{"compound": "Cd₃STe₂", "space_group": "P3m1, trigonal", "method": "Stillinger-Weber (force field)", "elastic constant C44 [GPa]": 22.43, "Poisson's ratio (Hill average)": 0.283, "longitudinal speed of sound in a polycrystal [km/s]": 3.765, "transverse speed of sound in a polycrystal [km/s]": 2.071, "elastic Debye temperature [K]": 219.4}
{"compound": "alpha-Si₃N₄", "space_group": "P31c, trigonal", "system": "(0001) in-plane biaxial strain of +1%", "method": "GGA-PBEsol", "energy relative to the unstrained cell [meV/atom]": 2.993, "mean in-plane stress, positive in tension [GPa]": 4.694}
{"compound": "Ag11CuSn4", "space_group": "Fmm2", "system": "-3% biaxial strain in the (010) plane", "method": "GGA-PBEsol", "density of states within about 0.4 eV of the Fermi level [states/eV per atom]": 0.253}
{"compound": "hafnium platinum silicide (HfPtSi₂)", "space_group": "Pmmm, orthorhombic", "system": "lattice fixed to that of TiPtSi₂", "method": "GGA-PBE", "density of states within about 0.2 eV of the Fermi level [states/eV per atom]": 0.448, "mean Fermi velocity [10⁵ m/s]": 6.038}
{"compound": "Yb2SO", "space_group": "P4/mmm", "system": "+2% biaxial strain in the (001) plane", "method": "GGA-PBE", "volume [Å³ per atom]": 18.7}
{"compound": "B₂PN", "space_group": "P-4m2, tetragonal", "system": "-2.4% (001) biaxial strain, out-of-plane dimension fixed", "method": "GGA-PBEsol", "remark": "without LO-TO splitting", "top optical phonon [cm⁻¹]": 952}
{"compound": "Zr₂Hf₂CN₃", "space_group": "Imm2, orthorhombic", "system": "(010) in-plane biaxial strain of +2%", "method": "GGA-PBEsol", "density of states within about 0.2 eV of the Fermi level [states/eV per atom]": 0.271, "energy relative to the unstrained cell [meV/atom]": 17.71, "mean in-plane stress, positive in tension [GPa]": 11.58}
{"compound": "Ge₈Si₇C", "space_group": "Cm, monoclinic", "method": "PBE+D3", "density of states within about 0.4 eV of the Fermi level [states/eV per atom]": 0.077}
{"compound": "titanium yttrium tantalum oxide (TiYTa₂O₈)", "space_group": "C2, monoclinic", "method": "GGA-PBE", "energy of formation [eV per atom]": -2.96}
{"compound": "Si₂CN₄", "space_group": "Aea2, orthorhombic", "system": "+2.4% (001) biaxial strain, out-of-plane dimension fixed", "method": "PET-MAD-S 1.6 (machine-learned potential)", "energy relative to the unstrained cell [meV/atom]": 20.15, "mean in-plane stress, positive in tension [GPa]": 9.988}
{"compound": "magnesium zinc sulfide (Mg₃Zn₂S₅)", "space_group": "I4/mmm, tetragonal", "system": "20 GPa", "method": "vdW-DF-cx", "hole mass (harmonic mean over directions) [m_e]": 0.443}
{"compound": "ZnCd₂S₂Se", "space_group": "Imm2, orthorhombic", "system": "uniaxially strained by +3% along [100]", "method": "Stillinger-Weber (force field)", "volume [Å³ per atom]": 24.5}